Simulation summary

Calculations on a neutral Ge-site vacancy (4-fold site) in tetragonal Be2CaGe2 (P4/nmm) (vs. pure elements, 30 atoms/cell) with revTPSS (remark: doubtful: it includes the strain energy of another functional's geometry) yield a defect formation energy of 1.25 eV.
With DFT (PBE), we obtain for a neutral O vacancy (next to 2 Zr) in Ba2ZrTiO6 (P4mm) (40-atom cell, from the pure elements) (remark: doubtful: it includes the strain energy of another functional's geometry) a defect formation energy of 6.43 eV.
With DFT (PBEsol), we obtain for a neutral Sc vacancy in ScGa2AlO6 (R3) (40-atom cell, from the pure elements) a defect formation energy of 12.99 eV.
With DFT (PBE), we obtain for a neutral Cu interstitial in rhombohedral ordered MgS0.8Te0.2 (R-3m) (vs. pure elements, 30 atoms/cell) (remark: doubtful: it includes the strain energy of another functional's geometry) a defect formation energy of 2.52 eV.
Calculations on neutral N on the C site in cubic C3Hf4N (Pm-3m) (vs. pure elements, 32 atoms/cell) with SevenNet-l3i5 (machine-learned potential) yield a defect formation energy of -1.72 eV.
Calculations on a neutral Pt vacancy (next to 2 S and 4 Se) in TaPt3S2Se6 (Pm) (36-atom cell, from the pure elements) with PBE+D3(BJ) (remark: doubtful) yield a defect formation energy of 2.93 eV.
Calculations on a neutral Bi-on-V antisite in Mg2BiVO6 (Pnma) (40-atom cell, from the pure elements) with rSCAN (remark: doubtful: it includes the strain energy of another functional's geometry) yield a defect formation energy of 7.89 eV.
Calculations on a neutral Ru vacancy in RuRhAl2 (P4/mmm) (32-atom cell, from the pure elements) with DFT (PBE) (remark: doubtful: it includes the strain energy of another functional's geometry) yield a defect formation energy of 1.68 eV.
With vdW-DF-C09, we obtain for a neutral Ga-on-Se antisite (site 2 of 3) in Ga4Se3S (R3m) (32-atom cell, from the pure elements) (remark: doubtful: it includes the strain energy of another functional's geometry) a defect formation energy of 2.97 eV.
With DFT (r2SCAN), we obtain for a neutral Cu-site vacancy in marshite (CuI) (32-atom cell, I-rich growth conditions) a defect formation energy of -1.08 eV.
Calculations on a neutral Al-site vacancy (site 2 of 3) in rhombohedral Al5N6Sc (R3) (vs. pure elements, 24 atoms/cell) with DFT (PBE) yield a defect formation energy of 8.69 eV.
Calculations on a neutral Sr-site vacancy in trigonal Mg2Sb2Sr (P-3m1) (vs. pure elements, 30 atoms/cell) with MACE-MPA-0 (machine-learned potential) yield a defect formation energy of 3.56 eV.